* ordered Ca3GeSe1.5S2.5 [R3m]: HSE06 magnetic moment 0.00 μB per atom
* Al3BC3 [P63/mmc]: HSE06 calculated band gap 2.62 eV
* HgXe3 [P63/mmc]: HSE06 calculated band gap 5.31 eV
* Rb2W4O13 [P1]: r2SCAN, for one domain at 0 K size of the longitudinal piezoelectric coefficient d along c 0.1 pC/N
* CsK2InP2 [Ibam]: r2SCAN+rVV10 calculated band gap 0.99 eV
* Cu2OF2 [C2/c]: r²SCAN volume 11.1 Å³ per atom
* SnGe2S3 [P3m1]: r2SCAN, of the electrons alone, at long wavelengths refractive index 2.600, birefringence 0.622
* KGe3TaO9 [P-6c2]: r²SCAN electronic permittivity 3.01, lowest optical vibration at Γ 63 cm⁻¹, highest vibration at Γ, with the longitudinal shift 987 cm⁻¹, mean frequency of the polar vibrations 147 cm⁻¹
* CaLaMg2 [Fm-3m]: phonons alone in PBEsol, at 300 K mean free path of electrons at 300 K 4.0 nm
* LiCa2BiSe4 [Pm]: at 0 K, r2SCAN+rVV10 largest clamped Pockels coefficient r 55.59 pm/V, largest clamped n³r 1599.0 pm/V, clamped n³r over the permittivity along the field in the best direction 64.75 pm/V
* YPtAs [P63/mmc]: r²SCAN volume 20.2 Å³ per atom
* Fe3Rh2Ge [P-3m1]: r2SCAN+rVV10 largest atomic moment 3.21 μB, magnetisation 1.51 T, size of the spin polarisation at Fermi level 12 %, lead of parallel spins over the best other order 48 meV per magnetic atom
* Sc2S3 [C2/m]: HSE06 volume 21.2 Å³ per atom
* CsIO2F2 [Cmcm]: r2SCAN+rVV10 magnetic moment 0.00 μB per atom
* Sc6RhTe2 [P-62m]: r²SCAN magnetic moment 0.11 μB per atom
* CaNiSn [Pnma]: r²SCAN density 5.79 g/cm³, energy above competing phases 4 meV/atom, cohesive energy 3.83 eV/atom, states at Fermi level 0.54 per eV per atom